Relaxed structures from a DFT study of these cases, among others:
- the reaction HBr(g) → HBr(surface, split or whole) on initially bare α-MoO3(010), after adsorbing 0.8 HBr per nm²
- the reaction HBr(g) → HBr(surface, split or whole) on initially bare α-MoO3(010), after adsorbing 1.5 HBr per nm²
- the removal of one surface atom as H2O(g) on initially bare α-MoO3(010), after adsorbing 1.5 HBr per nm²
- the reaction HBr(g) → HBr(surface, split or whole) on initially bare α-MoO3(010), after adsorbing 3.1 HBr per nm²
- the removal of one surface atom as H2O(g) on initially bare α-MoO3(010), after adsorbing 3.1 HBr per nm²
- the reaction HBr(g) → HBr(surface, split or whole) on initially bare α-MoO3(010), after adsorbing 5.4 HBr per nm²
- the removal of one surface atom as H2O(g) on initially bare α-MoO3(010), after adsorbing 5.4 HBr per nm²
- the reaction HBr(g) → HBr(surface, split or whole) on initially bare α-MoO3(010), after adsorbing 7.0 HBr per nm²

They can include metastable forms and reference structures, such as a clean host or a free molecule. Learned potentials proposed many of the starting structures, and made any amorphous part.

The surface at one coverage (BrHMo18O54), relaxed in r2SCAN+rVV10 with the first 27 atoms held:
74
Lattice="11.0355 0 0 0 11.7096 0 0 0 26" pbc="T T F"
O 2.753 3.767 2
O 6.432 3.767 2
O 10.111 3.767 2
O 2.753 7.671 2
O 6.432 7.671 2
O 10.111 7.671 2
O 2.753 11.574 2
O 6.432 11.574 2
O 10.111 11.574 2
Mo 2.754 3.602 3.657
Mo 6.432 3.602 3.657
Mo 10.111 3.602 3.657
Mo 2.754 7.505 3.657
Mo 6.432 7.505 3.657
Mo 10.111 7.505 3.657
Mo 2.754 11.409 3.657
Mo 6.432 11.409 3.657
Mo 10.111 11.409 3.657
O 2.754 1.868 3.876
O 6.432 1.868 3.876
O 10.111 1.868 3.876
O 2.754 5.771 3.876
O 6.432 5.771 3.876
O 10.111 5.771 3.876
O 2.754 9.674 3.876
O 6.432 9.674 3.876
O 10.111 9.674 3.876
O 8.279 3.894 4.139
O 0.91 3.907 4.203
O 4.591 3.904 4.191
O 0.91 7.805 4.177
O 4.598 7.799 4.19
O 8.28 7.795 4.203
O 0.909 11.703 4.198
O 4.59 11.699 4.191
O 8.27 11.701 4.204
H 9.146 5.735 5.486
O 10.082 0.026 6.042
O 6.426 3.838 6.025
O 2.754 3.899 5.978
O 2.761 7.812 6.034
O 6.454 7.752 6.032
O 10.113 7.821 6
O 2.747 11.679 6.035
O 6.423 11.674 6.015
O 10.097 3.927 6.135
O 8.483 5.846 6.193
O 0.928 2.025 6.345
O 4.584 1.997 6.333
O 4.601 5.924 6.343
O 0.912 5.97 6.301
O 0.899 9.832 6.34
O 4.617 9.802 6.34
O 8.162 2.041 6.397
O 8.266 9.819 6.386
Mo 0.875 4.225 6.544
Mo 4.557 4.181 6.545
Mo 0.906 0.297 6.572
Mo 4.579 0.267 6.565
Mo 8.242 0.276 6.562
Mo 0.92 8.094 6.568
Mo 4.601 8.067 6.576
Mo 8.274 8.082 6.553
Mo 8.136 4.055 6.933
O 0.908 0.13 8.229
O 4.592 0.107 8.224
O 8.224 0.097 8.216
O 4.513 3.989 8.199
O 1.021 4.087 8.198
O 7.36 4.852 8.164
O 8.28 7.826 8.199
O 0.902 7.939 8.226
O 4.6 7.92 8.234
Br 9.313 2.946 8.862

The surface at one coverage (BrHMo18O54), relaxed in r2SCAN+rVV10 with the first 27 atoms held:
74
Lattice="11.0355 0 0 0 11.7096 0 0 0 26" pbc="T T F"
O 2.753 3.767 2
O 6.432 3.767 2
O 10.111 3.767 2
O 2.753 7.671 2
O 6.432 7.671 2
O 10.111 7.671 2
O 2.753 11.574 2
O 6.432 11.574 2
O 10.111 11.574 2
Mo 2.754 3.602 3.657
Mo 6.432 3.602 3.657
Mo 10.111 3.602 3.657
Mo 2.754 7.505 3.657
Mo 6.432 7.505 3.657
Mo 10.111 7.505 3.657
Mo 2.754 11.409 3.657
Mo 6.432 11.409 3.657
Mo 10.111 11.409 3.657
O 2.754 1.868 3.876
O 6.432 1.868 3.876
O 10.111 1.868 3.876
O 2.754 5.771 3.876
O 6.432 5.771 3.876
O 10.111 5.771 3.876
O 2.754 9.674 3.876
O 6.432 9.674 3.876
O 10.111 9.674 3.876
O 0.914 3.9 4.192
O 4.593 3.902 4.19
O 8.272 3.9 4.193
O 0.916 7.805 4.197
O 4.591 7.806 4.199
O 8.271 7.803 4.188
O 0.916 11.703 4.2
O 4.591 11.702 4.194
O 8.272 11.706 4.192
O 2.753 3.896 6.024
O 6.434 3.896 6.028
O 10.11 3.895 6.028
O 6.433 7.803 6.021
O 10.106 7.802 6.013
O 6.435 11.705 6.023
O 10.112 11.704 6.026
O 2.754 7.804 6.05
O 2.753 11.701 6.059
O 0.916 2.024 6.328
O 4.59 2.03 6.311
O 8.273 2.026 6.341
O 0.913 5.926 6.328
O 4.593 5.926 6.332
O 8.271 5.93 6.339
O 8.271 9.835 6.337
O 0.91 9.833 6.378
O 4.596 9.835 6.382
Mo 0.912 0.293 6.573
Mo 4.601 0.3 6.572
Mo 8.273 0.291 6.563
Mo 0.914 4.193 6.559
Mo 4.593 4.192 6.559
Mo 8.271 4.195 6.564
Mo 0.907 8.093 6.569
Mo 4.596 8.095 6.572
Mo 8.271 8.1 6.56
O 8.274 0.126 8.221
O 0.875 0.164 8.237
O 4.651 0.191 8.232
O 0.916 4.03 8.217
O 4.59 4.025 8.217
O 8.272 4.033 8.222
O 0.851 7.889 8.22
O 4.633 7.895 8.227
O 8.275 7.935 8.218
Br 2.865 9.777 10.125
H 1.835 10.747 10.253

The surface at one coverage (Br2H2Mo18O54), relaxed in r2SCAN+rVV10 with the first 27 atoms held:
76
Lattice="11.0355 0 0 0 11.7096 0 0 0 26" pbc="T T F"
O 2.753 3.767 2
O 6.432 3.767 2
O 10.111 3.767 2
O 2.753 7.671 2
O 6.432 7.671 2
O 10.111 7.671 2
O 2.753 11.574 2
O 6.432 11.574 2
O 10.111 11.574 2
Mo 2.754 3.602 3.657
Mo 6.432 3.602 3.657
Mo 10.111 3.602 3.657
Mo 2.754 7.505 3.657
Mo 6.432 7.505 3.657
Mo 10.111 7.505 3.657
Mo 2.754 11.409 3.657
Mo 6.432 11.409 3.657
Mo 10.111 11.409 3.657
O 2.754 1.868 3.876
O 6.432 1.868 3.876
O 10.111 1.868 3.876
O 2.754 5.771 3.876
O 6.432 5.771 3.876
O 10.111 5.771 3.876
O 2.754 9.674 3.876
O 6.432 9.674 3.876
O 10.111 9.674 3.876
O 0.915 3.9 4.192
O 4.593 3.863 4.199
O 8.271 3.9 4.192
O 0.912 7.805 4.199
O 4.593 7.767 4.196
O 8.273 7.805 4.202
O 0.912 11.701 4.201
O 4.592 11.666 4.202
O 8.275 11.7 4.2
O 2.755 3.879 6.041
O 6.43 3.878 6.04
O 10.111 3.89 6.027
O 2.758 7.786 6.023
O 6.426 7.785 6.036
O 2.763 11.689 6.033
O 6.426 11.689 6.02
O 10.111 7.802 6.055
O 10.109 11.693 6.088
O 0.913 2.018 6.321
O 8.273 2.018 6.316
O 0.916 5.919 6.332
O 8.27 5.917 6.327
O 4.593 1.881 6.354
O 4.593 5.777 6.36
O 4.595 9.694 6.372
O 0.925 9.829 6.379
O 8.259 9.826 6.397
Mo 0.923 0.288 6.584
Mo 8.261 0.29 6.581
Mo 4.593 3.62 6.59
Mo 0.915 4.186 6.564
Mo 8.271 4.185 6.561
Mo 4.59 7.516 6.584
Mo 0.921 8.089 6.575
Mo 8.265 8.085 6.58
Mo 4.595 11.431 6.578
O 1.005 0.172 8.241
O 8.167 0.18 8.241
O 4.595 3.784 8.247
O 0.906 4.021 8.221
O 8.277 4.02 8.219
O 4.568 7.689 8.24
O 0.972 7.887 8.226
O 8.235 7.867 8.229
O 4.621 11.62 8.242
H 5.659 10.733 9.845
Br 10.142 9.942 10.015
H 8.718 9.964 10.176
Br 6.263 9.691 10.608

The surface at one coverage (Br2H2Mo18O54), relaxed in r2SCAN+rVV10 with the first 27 atoms held:
76
Lattice="11.0355 0 0 0 11.7096 0 0 0 26" pbc="T T F"
O 2.753 3.767 2
O 6.432 3.767 2
O 10.111 3.767 2
O 2.753 7.671 2
O 6.432 7.671 2
O 10.111 7.671 2
O 2.753 11.574 2
O 6.432 11.574 2
O 10.111 11.574 2
Mo 2.754 3.602 3.657
Mo 6.432 3.602 3.657
Mo 10.111 3.602 3.657
Mo 2.754 7.505 3.657
Mo 6.432 7.505 3.657
Mo 10.111 7.505 3.657
Mo 2.754 11.409 3.657
Mo 6.432 11.409 3.657
Mo 10.111 11.409 3.657
O 2.754 1.868 3.876
O 6.432 1.868 3.876
O 10.111 1.868 3.876
O 2.754 5.771 3.876
O 6.432 5.771 3.876
O 10.111 5.771 3.876
O 2.754 9.674 3.876
O 6.432 9.674 3.876
O 10.111 9.674 3.876
O 0.914 3.902 4.189
O 4.593 3.901 4.19
O 8.271 3.902 4.19
O 0.917 7.806 4.201
O 4.591 7.805 4.199
O 8.272 7.806 4.193
O 0.916 11.701 4.198
O 4.59 11.702 4.196
O 8.272 11.704 4.19
O 2.754 3.897 6.025
O 6.433 3.896 6.027
O 10.11 3.896 6.024
O 6.44 7.801 6.013
O 10.106 7.803 6.011
O 6.434 11.704 6.011
O 10.106 11.703 6.031
O 2.753 7.804 6.058
O 2.753 11.699 6.068
O 0.916 2.03 6.312
O 4.59 2.029 6.322
O 8.272 2.034 6.324
O 0.911 5.925 6.324
O 4.595 5.926 6.325
O 8.272 5.928 6.324
O 0.907 9.832 6.396
O 4.601 9.832 6.38
O 8.271 9.83 6.361
Mo 0.907 0.301 6.579
Mo 4.599 0.297 6.573
Mo 8.267 0.301 6.56
Mo 0.914 4.192 6.558
Mo 4.592 4.193 6.56
Mo 8.271 4.194 6.56
Mo 0.909 8.092 6.572
Mo 4.601 8.092 6.571
Mo 8.273 8.094 6.553
O 0.856 0.196 8.24
O 4.673 0.171 8.232
O 8.234 0.154 8.218
O 0.912 4.03 8.216
O 4.592 4.033 8.218
O 8.274 4.038 8.219
O 0.846 7.875 8.224
O 4.668 7.887 8.222
O 8.287 7.898 8.215
H 9.428 8.704 9.979
Br 2.825 9.92 10.031
H 1.415 9.716 10.175
Br 9.961 9.932 10.463

The surface at one coverage (Br4H4Mo18O54), relaxed in r2SCAN+rVV10 with the first 27 atoms held:
80
Lattice="11.0355 0 0 0 11.7096 0 0 0 26" pbc="T T F"
O 2.753 3.767 2
O 6.432 3.767 2
O 10.111 3.767 2
O 2.753 7.671 2
O 6.432 7.671 2
O 10.111 7.671 2
O 2.753 11.574 2
O 6.432 11.574 2
O 10.111 11.574 2
Mo 2.754 3.602 3.657
Mo 6.432 3.602 3.657
Mo 10.111 3.602 3.657
Mo 2.754 7.505 3.657
Mo 6.432 7.505 3.657
Mo 10.111 7.505 3.657
Mo 2.754 11.409 3.657
Mo 6.432 11.409 3.657
Mo 10.111 11.409 3.657
O 2.754 1.868 3.876
O 6.432 1.868 3.876
O 10.111 1.868 3.876
O 2.754 5.771 3.876
O 6.432 5.771 3.876
O 10.111 5.771 3.876
O 2.754 9.674 3.876
O 6.432 9.674 3.876
O 10.111 9.674 3.876
O 8.271 3.878 4.059
O 0.927 3.909 4.213
O 4.581 3.907 4.213
O 8.269 7.747 4.243
O 0.912 7.798 4.195
O 4.597 7.797 4.204
O 0.914 11.698 4.205
O 4.594 11.698 4.208
O 8.271 11.669 4.197
O 2.755 0.001 6.038
O 2.753 3.876 5.998
O 2.746 7.78 6.024
O 10.118 7.784 6.033
O 10.102 0 6.073
O 6.441 3.849 6.066
O 10.102 3.848 6.06
O 6.428 7.779 6.076
O 6.443 11.708 6.079
O 0.893 2.025 6.327
O 4.614 2.023 6.336
H 7.045 4.596 6.292
H 9.495 4.597 6.273
O 8.272 9.688 6.253
O 0.912 9.837 6.332
O 4.596 9.832 6.334
H 7.482 2.441 6.376
H 9.059 2.441 6.372
O 0.885 5.907 6.397
O 4.613 5.908 6.399
O 8.271 1.873 6.513
O 8.286 5.819 6.477
Mo 0.914 0.29 6.569
Mo 4.596 0.287 6.573
Mo 0.949 4.172 6.582
Mo 4.558 4.174 6.591
Mo 8.274 7.542 6.567
Mo 0.914 8.104 6.57
Mo 4.578 8.099 6.578
Mo 8.274 11.393 6.616
O 0.937 0.134 8.227
O 4.571 0.126 8.231
O 1.043 3.959 8.233
O 4.447 3.96 8.238
O 8.329 7.852 8.239
O 0.941 7.963 8.228
O 4.487 7.963 8.232
O 8.285 11.42 8.281
Br 9.939 5.647 9.711
Br 6.59 5.794 9.652
O 9.622 8.572 10.393
Mo 8.415 7.427 10.517
Br 6.617 9.09 10.496
Br 8.403 6.864 12.818

The surface at one coverage (Br7H7Mo18O54), relaxed in r2SCAN+rVV10 with the first 27 atoms held:
86
Lattice="11.0355 0 0 0 11.7096 0 0 0 26" pbc="T T F"
O 2.753 3.767 2
O 6.432 3.767 2
O 10.111 3.767 2
O 2.753 7.671 2
O 6.432 7.671 2
O 10.111 7.671 2
O 2.753 11.574 2
O 6.432 11.574 2
O 10.111 11.574 2
Mo 2.754 3.602 3.657
Mo 6.432 3.602 3.657
Mo 10.111 3.602 3.657
Mo 2.754 7.505 3.657
Mo 6.432 7.505 3.657
Mo 10.111 7.505 3.657
Mo 2.754 11.409 3.657
Mo 6.432 11.409 3.657
Mo 10.111 11.409 3.657
O 2.754 1.868 3.876
O 6.432 1.868 3.876
O 10.111 1.868 3.876
O 2.754 5.771 3.876
O 6.432 5.771 3.876
O 10.111 5.771 3.876
O 2.754 9.674 3.876
O 6.432 9.674 3.876
O 10.111 9.674 3.876
O 8.29 11.658 4.042
O 8.294 3.886 4.05
O 8.294 7.763 4.072
O 4.559 0.004 4.175
O 4.56 3.902 4.17
O 4.569 7.803 4.183
O 0.935 0.013 4.287
O 0.929 3.928 4.311
O 0.929 7.81 4.313
O 6.371 3.834 5.974
O 2.74 3.886 5.992
O 10.206 3.966 6.038
O 2.737 7.751 5.997
O 6.407 7.785 6.023
O 2.736 11.668 6.009
O 6.36 11.683 5.984
O 10.212 11.683 6.008
H 8.757 5.719 6.128
O 10.228 7.785 6.061
O 4.542 2.025 6.331
H 7.046 4.47 6.323
O 4.596 5.905 6.339
H 7.715 9.133 6.31
O 4.568 9.79 6.34
Mo 0.847 0.284 6.417
O 0.938 2.004 6.38
H 6.931 7.037 6.405
Mo 0.857 8.078 6.449
O 0.958 9.794 6.421
H 8.836 10.227 6.375
H 7.007 10.984 6.393
Mo 4.574 0.289 6.541
Mo 0.843 4.174 6.45
O 0.971 5.898 6.534
Mo 4.55 4.166 6.551
Mo 4.543 8.065 6.563
O 8.015 5.789 6.75
O 7.996 9.946 6.766
H 8.413 5.688 7.63
O 0.8 0.008 8.247
O 4.581 0.086 8.203
O 4.573 4.019 8.221
O 4.51 7.878 8.226
O 0.89 3.801 8.271
O 0.982 7.87 8.324
Br 8.927 0.288 9.04
Br 9.075 3.922 9.307
O 9.419 7.337 9.512
Mo 0.019 7.406 9.857
O 10.922 9.661 9.853
O 0.471 5.736 9.973
Mo 0.059 11.357 9.966
O 0.276 1.859 10.102
Mo 0.407 3.563 10.087
Br 2.722 3.711 10.777
Br 2.353 11.434 10.821
Br 0.442 7.933 12.184
Br 10.223 11.641 12.238
Br 10.647 3.97 12.369

The surface at one coverage (Br7H7Mo18O54), relaxed in r2SCAN+rVV10 with the first 27 atoms held:
86
Lattice="11.0355 0 0 0 11.7096 0 0 0 26" pbc="T T F"
O 2.753 3.767 2
O 6.432 3.767 2
O 10.111 3.767 2
O 2.753 7.671 2
O 6.432 7.671 2
O 10.111 7.671 2
O 2.753 11.574 2
O 6.432 11.574 2
O 10.111 11.574 2
Mo 2.754 3.602 3.657
Mo 6.432 3.602 3.657
Mo 10.111 3.602 3.657
Mo 2.754 7.505 3.657
Mo 6.432 7.505 3.657
Mo 10.111 7.505 3.657
Mo 2.754 11.409 3.657
Mo 6.432 11.409 3.657
Mo 10.111 11.409 3.657
O 2.754 1.868 3.876
O 6.432 1.868 3.876
O 10.111 1.868 3.876
O 2.754 5.771 3.876
O 6.432 5.771 3.876
O 10.111 5.771 3.876
O 2.754 9.674 3.876
O 6.432 9.674 3.876
O 10.111 9.674 3.876
O 8.269 3.868 4.049
O 0.935 3.915 4.209
O 4.574 3.906 4.219
O 0.91 7.796 4.19
O 4.598 7.797 4.198
O 0.914 11.697 4.205
O 4.597 11.7 4.203
O 8.272 11.687 4.216
O 8.268 7.741 4.265
O 10.094 0.02 6.041
O 6.441 3.846 6.02
O 10.148 3.82 5.999
O 10.106 7.743 6.035
O 2.752 7.79 6.032
O 2.766 11.681 6.049
O 6.459 0.009 6.055
O 2.75 3.88 6.057
O 6.428 7.802 6.06
H 7.063 4.582 6.244
H 7.511 2.495 6.347
O 8.272 9.687 6.259
O 0.889 9.808 6.288
O 4.606 9.833 6.304
O 0.946 1.992 6.383
O 4.612 2.015 6.362
H 9.583 3.127 6.409
O 0.908 5.917 6.378
O 4.622 5.917 6.39
O 8.166 5.824 6.537
Mo 0.923 0.259 6.572
Mo 4.606 0.277 6.572
Mo 0.908 4.176 6.579
Mo 4.562 4.18 6.583
Mo 8.271 7.519 6.566
Mo 0.911 8.08 6.565
Mo 4.588 8.105 6.566
Mo 8.287 11.387 6.587
O 8.249 1.994 6.774
H 8.097 2.167 7.744
O 0.89 0.04 8.223
O 4.627 0.074 8.225
O 0.858 3.963 8.232
O 4.571 3.987 8.238
O 0.902 7.985 8.227
O 4.536 7.992 8.226
O 8.347 7.875 8.251
O 8.326 11.456 8.257
Br 7.538 2.482 9.827
H 7.163 3.927 9.806
Br 9.912 5.798 9.795
Br 6.521 5.908 9.837
H 4.18 6.05 10.188
Br 2.754 2.03 10.252
H 2.774 3.463 10.276
Br 2.738 5.992 10.259
O 9.736 8.848 10.312
Br 6.668 9.284 10.337
Mo 8.528 7.716 10.435
Br 8.47 7.266 12.767

The surface at one coverage (Br7H7Mo18O54), relaxed in r2SCAN+rVV10 with the first 27 atoms held:
86
Lattice="11.0355 0 0 0 11.7096 0 0 0 26" pbc="T T F"
O 2.753 3.767 2
O 6.432 3.767 2
O 10.111 3.767 2
O 2.753 7.671 2
O 6.432 7.671 2
O 10.111 7.671 2
O 2.753 11.574 2
O 6.432 11.574 2
O 10.111 11.574 2
Mo 2.754 3.602 3.657
Mo 6.432 3.602 3.657
Mo 10.111 3.602 3.657
Mo 2.754 7.505 3.657
Mo 6.432 7.505 3.657
Mo 10.111 7.505 3.657
Mo 2.754 11.409 3.657
Mo 6.432 11.409 3.657
Mo 10.111 11.409 3.657
O 2.754 1.868 3.876
O 6.432 1.868 3.876
O 10.111 1.868 3.876
O 2.754 5.771 3.876
O 6.432 5.771 3.876
O 10.111 5.771 3.876
O 2.754 9.674 3.876
O 6.432 9.674 3.876
O 10.111 9.674 3.876
O 0.898 7.753 4.041
O 0.897 11.684 4.031
O 0.9 3.859 4.061
O 4.633 0.031 4.205
O 4.619 3.894 4.227
O 4.631 7.798 4.174
O 8.248 0.004 4.295
O 8.25 3.903 4.306
O 8.238 7.824 4.29
O 2.864 7.772 5.93
O 2.806 11.688 5.893
O 10.015 0.045 6.017
O 6.432 3.86 6.046
O 6.419 7.766 6.032
O 9.965 7.856 5.994
O 6.447 11.707 6.011
O 2.775 3.904 6.06
O 10.024 3.877 6.052
O 4.636 9.823 6.064
H 2.14 0.638 6.256
O 8.222 1.996 6.426
H 2.266 3.122 6.417
H 1.771 5.188 6.449
O 8.25 5.881 6.414
Mo 8.318 8.093 6.448
Mo 4.62 0.223 6.49
Mo 8.361 0.274 6.463
H 0.385 1.811 6.542
O 4.567 1.964 6.528
Mo 8.372 4.166 6.458
O 4.607 5.92 6.495
H 1.856 6.792 6.505
Mo 4.534 8.143 6.455
O 8.2 9.822 6.488
Mo 4.665 4.182 6.614
O 1.298 1.853 6.856
O 1.359 5.986 6.895
H 1.316 1.657 7.83
H 1.679 5.919 7.88
O 4.475 11.432 8.12
O 4.352 8.32 8.205
Br 1.634 9.754 8.236
O 4.645 3.947 8.276
Br 8.38 0.055 8.846
Br 8.231 3.863 8.837
Br 8.336 7.669 8.813
O 2.338 5.727 9.166
O 1.807 1.337 9.345
Mo 3.601 9.595 9.735
Br 5.939 9.7 10.401
Mo 3.059 5.131 10.624
O 3.159 11.102 10.576
Mo 2.819 1.367 10.74
O 2.983 3.336 10.682
O 3.068 8.398 10.758
Br 5.337 5.847 10.911
Br 5.292 1.46 11.039
O 2.157 5.697 11.916
O 1.885 1.259 12.125

The surface at one coverage (Br9H9Mo18O54), relaxed in r2SCAN+rVV10 with the first 27 atoms held:
90
Lattice="11.0355 0 0 0 11.7096 0 0 0 26" pbc="T T F"
O 2.753 3.767 2
O 6.432 3.767 2
O 10.111 3.767 2
O 2.753 7.671 2
O 6.432 7.671 2
O 10.111 7.671 2
O 2.753 11.574 2
O 6.432 11.574 2
O 10.111 11.574 2
Mo 2.754 3.602 3.657
Mo 6.432 3.602 3.657
Mo 10.111 3.602 3.657
Mo 2.754 7.505 3.657
Mo 6.432 7.505 3.657
Mo 10.111 7.505 3.657
Mo 2.754 11.409 3.657
Mo 6.432 11.409 3.657
Mo 10.111 11.409 3.657
O 2.754 1.868 3.876
O 6.432 1.868 3.876
O 10.111 1.868 3.876
O 2.754 5.771 3.876
O 6.432 5.771 3.876
O 10.111 5.771 3.876
O 2.754 9.674 3.876
O 6.432 9.674 3.876
O 10.111 9.674 3.876
O 8.292 3.867 4.063
O 8.293 7.77 4.062
O 8.293 11.673 4.063
O 4.566 0 4.173
O 4.566 3.903 4.174
O 4.566 7.806 4.173
O 0.929 0.008 4.3
O 0.929 3.912 4.3
O 0.929 7.815 4.3
O 2.746 3.852 6.004
O 6.393 3.865 5.989
O 2.746 7.755 6.003
O 6.393 7.768 5.99
O 2.746 11.659 6.003
O 6.393 11.671 5.989
O 10.209 3.88 6.056
O 10.209 7.784 6.057
O 10.209 11.686 6.057
H 7.607 1.251 6.344
O 4.586 1.989 6.329
H 7.603 5.153 6.346
O 4.586 5.892 6.329
H 7.593 9.056 6.349
O 4.587 9.795 6.33
O 0.957 1.979 6.431
H 8.803 2.269 6.392
H 6.989 3.094 6.369
O 0.957 5.882 6.43
H 8.802 6.167 6.389
H 6.989 6.997 6.369
O 0.957 9.785 6.431
H 8.796 10.064 6.378
H 6.99 10.9 6.368
Mo 0.851 0.257 6.453
Mo 4.564 0.255 6.545
Mo 0.851 4.16 6.453
Mo 4.564 4.157 6.546
Mo 0.851 8.063 6.453
Mo 4.564 8.06 6.546
O 7.932 2.072 6.765
O 7.931 5.974 6.764
O 7.928 9.877 6.762
O 4.579 0.066 8.209
O 4.58 3.968 8.209
O 4.579 7.87 8.209
O 0.893 3.883 8.278
O 0.895 7.785 8.278
O 0.895 11.689 8.278
Br 9.089 0.009 9.272
Br 9.088 3.916 9.273
Br 9.09 7.819 9.274
O 0.344 1.878 10.084
Mo 0.341 3.586 10.088
O 0.346 5.781 10.085
Mo 0.343 7.489 10.089
O 0.347 9.684 10.085
Mo 0.342 11.392 10.088
Br 2.653 0.018 10.789
Br 2.653 3.917 10.787
Br 2.656 7.822 10.785
Br 10.586 3.888 12.387
Br 10.589 7.792 12.387
Br 10.584 11.694 12.386

The surface at one coverage (Br9H9Mo18O54), relaxed in r2SCAN+rVV10 with the first 27 atoms held:
90
Lattice="11.0355 0 0 0 11.7096 0 0 0 26" pbc="T T F"
O 2.753 3.767 2
O 6.432 3.767 2
O 10.111 3.767 2
O 2.753 7.671 2
O 6.432 7.671 2
O 10.111 7.671 2
O 2.753 11.574 2
O 6.432 11.574 2
O 10.111 11.574 2
Mo 2.754 3.602 3.657
Mo 6.432 3.602 3.657
Mo 10.111 3.602 3.657
Mo 2.754 7.505 3.657
Mo 6.432 7.505 3.657
Mo 10.111 7.505 3.657
Mo 2.754 11.409 3.657
Mo 6.432 11.409 3.657
Mo 10.111 11.409 3.657
O 2.754 1.868 3.876
O 6.432 1.868 3.876
O 10.111 1.868 3.876
O 2.754 5.771 3.876
O 6.432 5.771 3.876
O 10.111 5.771 3.876
O 2.754 9.674 3.876
O 6.432 9.674 3.876
O 10.111 9.674 3.876
O 0.898 3.862 4.052
O 0.896 7.756 4.064
O 0.902 11.677 4.051
O 4.637 0.041 4.203
O 4.619 3.898 4.224
O 4.63 7.788 4.178
O 8.247 0.015 4.271
O 8.249 3.914 4.298
O 8.247 7.828 4.297
O 2.856 0.029 5.918
O 9.973 0.012 5.993
O 2.864 3.877 6.015
O 6.426 3.872 6.009
O 10.006 3.92 6.048
O 2.872 7.762 5.962
O 6.442 7.778 6.003
O 9.981 7.845 6.017
O 4.667 9.803 6.03
O 6.473 11.684 5.989
Mo 8.291 0.308 6.445
H 1.783 0.772 6.426
O 8.216 2.026 6.398
Mo 8.354 4.191 6.441
O 8.232 5.909 6.405
Mo 8.286 8.102 6.442
Mo 4.551 0.221 6.487
O 4.684 5.95 6.516
Mo 4.554 8.141 6.455
O 8.204 9.818 6.505
H 0.151 0.846 6.612
O 4.671 1.952 6.604
Mo 4.673 4.205 6.614
H 2.13 3.887 6.66
H 0.141 7.181 6.686
H 1.807 7.21 6.678
O 0.997 1.319 6.864
O 0.957 6.746 7.097
H 1.167 1.291 7.858
H 0.915 6.861 8.08
O 4.471 11.333 8.122
O 4.435 8.355 8.201
O 4.632 3.996 8.287
Br 1.688 9.856 8.264
Br 0.714 4.006 8.626
Br 8.402 0.132 8.828
Br 8.142 3.885 8.814
Br 8.237 7.668 8.793
O 1.831 1.279 9.302
H 3.856 5.232 9.426
O 3.106 5.801 9.671
Mo 3.739 9.741 9.696
H 3.436 6.632 10.046
Br 0.334 6.972 10.299
Br 6.064 9.847 10.418
O 3.215 11.151 10.617
O 3.266 8.454 10.661
Mo 2.684 1.389 10.802
O 2.587 3.344 10.838
Mo 1.439 4.745 10.961
Br 5.11 1.679 11.229
O 0.124 4.111 11.752
O 1.647 1.103 12.086
Br 2.538 5.872 12.816

The surface at one coverage (Br14H14Mo18O54), relaxed in r2SCAN+rVV10 with the first 27 atoms held:
100
Lattice="11.0355 0 0 0 11.7096 0 0 0 26" pbc="T T F"
O 2.753 3.767 2
O 6.432 3.767 2
O 10.111 3.767 2
O 2.753 7.671 2
O 6.432 7.671 2
O 10.111 7.671 2
O 2.753 11.574 2
O 6.432 11.574 2
O 10.111 11.574 2
Mo 2.754 3.602 3.657
Mo 6.432 3.602 3.657
Mo 10.111 3.602 3.657
Mo 2.754 7.505 3.657
Mo 6.432 7.505 3.657
Mo 10.111 7.505 3.657
Mo 2.754 11.409 3.657
Mo 6.432 11.409 3.657
Mo 10.111 11.409 3.657
O 2.754 1.868 3.876
O 6.432 1.868 3.876
O 10.111 1.868 3.876
O 2.754 5.771 3.876
O 6.432 5.771 3.876
O 10.111 5.771 3.876
O 2.754 9.674 3.876
O 6.432 9.674 3.876
O 10.111 9.674 3.876
O 8.275 3.873 4.071
O 8.287 7.774 4.059
O 8.281 11.67 4.054
O 4.572 0.005 4.203
O 4.568 3.912 4.228
O 4.571 7.803 4.186
O 0.927 0.009 4.275
O 0.939 3.91 4.261
O 0.934 7.812 4.281
O 2.779 3.832 5.969
O 6.328 3.864 5.97
O 10.235 3.947 6.032
O 6.4 7.723 5.977
O 2.768 7.802 5.993
O 2.728 11.652 5.975
O 10.184 11.674 6.048
O 6.42 0.011 6.052
H 8.009 5.214 6.134
O 10.204 7.758 6.06
O 4.543 5.894 6.336
H 6.998 6.949 6.337
H 7.647 9.048 6.303
O 4.647 9.804 6.258
O 0.944 1.984 6.393
Mo 4.614 4.171 6.434
O 1.031 5.894 6.405
O 0.941 9.784 6.402
H 8.809 10.1 6.397
H 6.988 10.905 6.374
Mo 0.816 0.261 6.458
H 7.192 1.134 6.543
O 4.585 1.965 6.457
Mo 0.867 4.169 6.464
H 8.895 6.424 6.539
Mo 0.846 8.059 6.471
Mo 4.574 8.08 6.497
Mo 4.504 0.219 6.551
H 7.181 2.785 6.567
O 8.041 5.991 6.712
O 7.934 9.868 6.744
O 7.656 1.974 6.979
H 7.395 1.966 7.941
O 4.628 4.004 8.228
O 4.61 7.892 8.173
O 4.454 11.617 8.194
O 0.897 0.004 8.256
O 0.903 3.914 8.266
O 0.894 7.806 8.262
H 5.033 3.287 8.818
Br 9.148 7.872 9.33
Br 9.138 11.672 9.282
Br 9.12 4.02 9.373
H 5.485 6.921 9.569
Br 6.177 1.941 9.851
O 0.35 1.909 10.09
Mo 0.371 3.617 10.134
O 0.392 5.817 10.139
Mo 0.391 7.524 10.149
O 0.426 9.718 10.118
Mo 0.389 11.426 10.127
Br 6.099 6.154 10.617
H 5.996 11.418 10.551
Br 2.702 0.12 10.713
Br 2.734 3.944 10.687
Br 2.732 7.849 10.671
Br 6.088 10.031 10.976
H 6.914 2.958 11.589
Br 10.658 0 12.413
Br 10.775 3.884 12.446
Br 10.731 7.847 12.45
Br 7.365 3.6 12.835
H 4.246 9.868 12.789
Br 3.181 9.692 13.735
